CuMnVO4 in Cmcm
functional: r2SCAN+U
shear modulus of elasticity: 42 GPa
elastic modulus: 114 GPa

cubic BAs
functional: Boltzmann equation in r2SCAN
off-diagonal share of the lattice thermal conductivity at 300 K from r2SCAN Boltzmann transport: 0.04 %
max/min LTC anisotropy at 300 K (DFT-r2SCAN + BTE): 1.00
smallest principal value of the lattice thermal conductivity tensor at 300 K from the Boltzmann transport equation with r²SCAN: 1408.43 W/(m·K)
mean ratio of phonon line width to phonon frequency at 300 K (DFT-BTE, r2SCAN): 0.03 %
avg. lattice thermal conductivity (LTC) at 300 K with the r2SCAN meta-GGA: 1408.0 W/(m·K)
expt.: thermal conductivity = 1300 W/(m K) (cubic)

cubic Ni3Hf3Sb4 in #220
functional: DD-r2SCANH with spin-orbit coupling
Eg^dir − Eg (DD-r2SCANH): 0.19 eV

sulvanite-type TaCu3Se4 in #215
functional: r2SCAN
shear modulus of elasticity: 24 GPa
elastic modulus: 60 GPa

monoclinic Zn2Ge2AsP3 in #5
functional: HSE06
theoretical smallest valence-to-conduction band separation at the same k-point: 1.93 eV
theoretical band gap with SOC: 1.75 eV

tetragonal AlZn2CuTe4 in #121
functional: strained cells' levels (r2SCAN, without spin-orbit coupling)
deformation potential constant for holes: 1.5 eV

LiMg8Au6 in R-3, (11-26) surface
functional: r2SCAN
surface formation energy: 0.93 J/m²

hexagonal In9Co2Sr in #191
functional: r2SCAN with the coupling to phonons
electronic heat capacity coefficient calculated with r2SCAN, after any correction for spin-orbit interaction: 6.46 mJ/(mol K²)

rhombohedral CdClF in #166
functional: r2SCAN+rVV10
shear modulus of elasticity: 14 GPa
elastic modulus: 36 GPa

rhombohedral TaNaO3 in #167, (01-18) face
functional: r2SCAN
surface formation energy: 1.22 J/m²

Ni2Pd in Immm
functional: r2SCAN
ρ: 10.20 g cm⁻³
formation energy with respect to competing phases: 57 meV per atom
cohesive energy: 4.40 eV/atom
density of states at the Fermi level: 1.31 per eV per atom

orthorhombic GaSr2N in #62
functional: Boltzmann equation in the hybrid HSE06
proportion of lattice thermal conductivity due to interband phonon tunnelling at 300 K (Boltzmann transport, HSE06): 8.01 %
mean relative phonon linewidth at 300 K (HSE06): 2.1 %

trigonal La2O2Te in #164
functional: an optimally tuned hybrid (PBE-based, with a spin-orbit correction)
theoretical band gap indirectness (E_dir − Eg) from the optimally tuned hybrid: 0.14 eV

AlTa4C3 MAX phase
functional: r2SCAN
K0: 249 GPa
expt.: bulk modulus = 261 GPa (high-pressure X-ray diffraction)

rhombohedral BiMg2N in #166
functional: HSE06
net spin moment: 0.00 μB per atom

chalcopyrite AlAgS2 in #122, (110) face
functional: r2SCAN
ionization energy: 6.30 eV

monoclinic Ga7Li2 in #8
functional: Boltzmann equation in the hybrid HSE06
average phonon linewidth-to-frequency ratio at 300 K from the Boltzmann transport equation with HSE06: 15.67 %

BaBi2O6 in P-31m
functional: a thermal average over PBEsol's bands (fitted to HSE06's)
electron conductivity mass m*c from the HSE06 band structure: 0.483 m_e

cubic GaNbOs2 in #225, (311) face
functional: r2SCAN
surface formation energy: 3.02 J/m²

CsPrMnTe3 in Cmcm
functional: r2SCAN+rVV10
remark: 4f levels left out
theoretical VBM–CBM gap: 1.67 eV

orthorhombic Co2YSiC in #63
functional: r2SCAN
cell volume per atom: 12.8 Å³ per atom

rhombohedral Mn3Ni2O8 in #166
functional: r2SCAN+U
K0: 122 GPa

monoclinic In3AsS3 in #8
functional: r2SCAN+rVV10
K0: 32 GPa

triclinic V8O in #2
functional: HSE06
theoretical VBM–CBM gap: 0.00 eV